DFT results

formula  system  functional  remark  transition-state energy (relative to the separated reactants) [eV]  activation barrier (from the adsorbed state) [eV]  reaction energy (from the separated reactants to the adsorbed products) [eV]  reaction energy (from the separated reactants to the separated products) [eV]
amorphous HfO2 with 6.7 OH per nm²  reaction [C7H17NO2Si]H* + Hf(NMe2)4 → [C7H17NO2Si]Hf(NMe2)3* + HNMe2 (Hf(NMe2)4 = tetrakis(dimethylamido)hafnium) at a full inhibitor layer of (3-aminopropyl)triethoxysilane (bound by APTES + H* → SiC7H18NO2* + C2H6O; 1.7 per nm²), less one molecule per cell,, 1.19 nm² cell  rev-vdW-DF2//r²SCAN+rVV10  not checked against measurements; one patch of a glass that a learned potential made; the reference layer relaxed to a lower form  0.48  1.68  -0.27  0.15